DFT results

a shorted FeCAP made of (001)-oriented Pca21 Hf₀.₅Zr₀.₅O₂ and (100)-oriented, oxygen-terminated IrO₂ electrodes (8 cation planes thick, ordered alloy, rutile IrO2 strained to fit the film, abrupt single-domain model, polarization counted from cubic fluorite, with 1 O removed for each outermost cation at its top interface, polarized away from the top interface) was studied in PBEsol on r2SCAN+rVV10 geometries (remark: not checked against measurements; an electrode reconstructed; the reference film became distorted at an interface; includes any change in the interface's reconstruction), where its energy change from the stoichiometric interface (relative to O2 at 0 K, uncorrected) equals 3.00 eV per O removed.
Within r2SCAN+rVV10, a polar o-phase (Pca21) Hf₀.₅Zr₀.₅O₂ (111) layer between two grounded Pt (111) contacts (6 cation planes thick, ordered alloy, fcc Pt strained to fit the film, abrupt single-domain model, polarization counted from cubic fluorite, with 1 O removed for each outermost cation at its top interface, polarized toward the top interface) (remark: not checked against measurements; an electrode reconstructed; the film became polar in the plane at an interface; an electrode reconstructed in the reference capacitor; includes any change in the interface's reconstruction) is found to have an energy change from the stoichiometric interface (relative to O2 at 0 K, uncorrected) of 3.66 eV per O removed.
Within RPBE on r2SCAN+rVV10 geometries, a ferroelectric Pca2_1 ZrO₂(001) film sandwiched between Mo(110) electrodes under short-circuit conditions (8 cation planes thick, bcc Mo strained to fit the film, abrupt single-domain model, polarization counted from cubic fluorite, with 1 O removed for each outermost cation at its top interface, polarized toward the top interface) (remark: not checked against measurements; an energy is sensitive to the k-mesh; includes any change in the interface's reconstruction) is found to have an energy change from the stoichiometric interface (relative to O2 at 0 K, uncorrected) of 3.92 eV per O removed.
a shorted FeCAP made of (001)-oriented Pca21 Hf₀.₅Zr₀.₅O₂ and (111)-oriented, tantalum-terminated TaN electrodes (8 cation planes thick, ordered alloy, rock-salt TaN strained to fit the film, abrupt single-domain model, polarization counted from cubic fluorite, with 1 O removed for each outermost cation at its top interface, polarized toward the top interface) was studied in PBEsol with a finer k-mesh on r2SCAN+rVV10 geometries (remark: not checked against measurements; an electrode reconstructed; an electrode reconstructed in the reference capacitor; includes any change in the interface's reconstruction), where its energy change from the stoichiometric interface (relative to O2 at 0 K, uncorrected) equals 4.86 eV per O removed.